substitutional H at the Co site 3.8 Å below the Si-terminated CoSi2(111) surface, H sits at the side of the vacancy, whose formation is included by rev-vdW-DF2 (remark: this method missed its lab check on pure metals; the thin clean slab is slightly more stable with its upper planes slid) -> substitution energy (H taken from gaseous ½ H2, Co returned to ferromagnetic solid Co) 2.56 eV
substitutional I at a site 1.8 Å below the Cu(100) surface by rev-vdW-DF2 (remark: this method missed its lab check on pure metals; metastable, as the impurity lies over 1 eV lower away from the site) -> I-for-Cu substitutional energy with μ(I) = E(HI, gas) − ½E(H2, gas) and μ(Cu) = E(solid Cu) per atom 2.34 eV, segregation energy relative to the equivalent site 5.4 Å below the surface (negative if this site is favored) 0.13 eV
one palladium atom replacing silicon in the outermost plane of the silicon-terminated (111) face of TiSi2 in the C54 structure, lattice parameters a < b < c by rev-vdW-DF2 (remark: this method missed its lab check on pure metals; the clean surface is partly reconstructed; metastable, as the impurity lies lower away from the site) -> substitution energy of Pd for Si relative to bulk Pd and bulk Si 0.41 eV, segregation energy relative to the equivalent site 4.4 Å below the surface (negative if this site is favored) -0.29 eV
Hf_Al in CoAl(110) (Al/Co-terminated, site depth 2.1 Å) by BEEF-vdW on rescaled rev-vdW-DF2 geometries (remark: the same calculation in rev-vdW-DF2 missed its lab check on pure metals) -> substitution energy of Hf for Al relative to bulk Hf and bulk Al 0.38 eV, segregation energy relative to the equivalent site 4.1 Å below the surface (negative if this site is favored) -0.24 eV
(112) slab of tetragonal MoSi2 with one Ru atom substituted at the Mo site 5.0 Å below its Si-terminated surface by r2SCAN+rVV10 on rescaled rev-vdW-DF2 geometries (remark: the same calculation in rev-vdW-DF2 missed its lab check on pure metals) -> substitution energy of Ru for Mo relative to bulk Ru and bulk Mo 0.08 eV
single H_Si defect 2.5 Å beneath the Si-terminated t-WSi2(112) surface, H sits at the side of the vacancy, whose formation is included by rev-vdW-DF2 (remark: this method missed its lab check on pure metals) -> substitution energy (H taken from gaseous ½ H2, Si returned to solid Si) 1.68 eV, segregation energy relative to the equivalent site 4.4 Å below the surface (negative if this site is favored) -0.52 eV
substitutional N at a lattice site 4.5 Å below the stepped Rh(211) surface, N displaced from the lattice site after relaxation by BEEF-vdW on rescaled rev-vdW-DF2 geometries (remark: the same calculation in rev-vdW-DF2 missed its lab check on pure metals) -> substitution energy of N for Rh (N referenced to gas-phase NH3 minus 3/2 H2, Rh to solid Rh) 3.57 eV
Ge in place of one Ir atom 3.8 Å below the Ir(100) surface by BEEF-vdW on rescaled rev-vdW-DF2 geometries (remark: the same calculation in rev-vdW-DF2 missed its lab check on pure metals; the real surface reconstructs, unlike this one) -> substitution energy of Ge for Ir relative to bulk Ge and bulk Ir 0.52 eV
substitutional W at a site 5.2 Å below the Mo(111) surface by rev-vdW-DF2 (remark: this method missed its lab check on pure metals) -> substitution energy of W for Mo relative to bulk W and bulk Mo 0.02 eV
substitutional F at the Ru site 1.3 Å below the Al-terminated RuAl(100) surface, F displaced from the lattice site after relaxation by BEEF-vdW on rescaled rev-vdW-DF2 geometries (remark: the same calculation in rev-vdW-DF2 missed its lab check on pure metals; metastable, as the impurity lies over 1 eV lower away from the site) -> F-for-Ru substitutional energy with μ(F) = E(HF, gas) − ½E(H2, gas) and μ(Ru) = E(solid Ru) per atom 2.45 eV, segregation energy relative to the equivalent site 4.3 Å below the surface (negative if this site is favored) 0.12 eV
Hf substituting for one Ti atom at a depth of 1.3 Å in Al-terminated γ-TiAl(110), Miller indices refer to the four-atom cell by r2SCAN+rVV10 on rescaled rev-vdW-DF2 geometries (remark: the same calculation in rev-vdW-DF2 missed its lab check on pure metals; the slab may have a lower magnetic state) -> substitution energy of Hf for Ti relative to bulk Hf and bulk Ti 0.15 eV, segregation energy relative to the equivalent site 4.2 Å below the surface (negative if this site is favored) -0.10 eV
Ni in place of one Si atom 4.9 Å below the Ni/Si-terminated NiSi(111) surface, cell edges b₀ < a₀ < c₀ by r2SCAN+rVV10 on rescaled rev-vdW-DF2 geometries (remark: the same calculation in rev-vdW-DF2 missed its lab check on pure metals) -> substitutional formation energy referenced to ferromagnetic solid Ni and to solid Si 1.58 eV
one In atom filling a single Sc vacancy 4.9 Å beneath the Al/Sc-terminated (111) facet of Al3Sc by BEEF-vdW on rescaled rev-vdW-DF2 geometries (remark: the same calculation in rev-vdW-DF2 missed its lab check on pure metals) -> substitution energy of In for Sc (In referenced to gas-phase InH3 minus 3/2 H2, Sc to solid Sc) 1.52 eV
Ru substituting for one W atom in the first layer of the W(110) surface by BEEF-vdW on rescaled rev-vdW-DF2 geometries (remark: the same calculation in rev-vdW-DF2 missed its lab check on pure metals) -> substitution energy of Ru for W relative to bulk Ru and bulk W -0.21 eV, segregation energy relative to the equivalent site 4.4 Å below the surface (negative if this site is favored) -0.98 eV
substitutional Ga at the Mo site 0.6 Å below the Si-terminated Mo3Si(110) surface by RPBE on rescaled rev-vdW-DF2 geometries (remark: the same calculation in rev-vdW-DF2 missed its lab check on pure metals) -> substitution energy of Ga for Mo (Ga referenced to gas-phase GaH3 minus 3/2 H2, Mo to solid Mo) -0.42 eV, segregation energy relative to the equivalent site 4.1 Å below the surface (negative if this site is favored) -0.75 eV
In on Ru's site in amorphous Ru50Ta50, mean over sites by PBEsol on r2SCAN geometries (remark: not checked against measurements; a learned potential made the glass; only 2 sites gave a value) -> E_sub (vs. bulk In and bulk Ru) 0.99 eV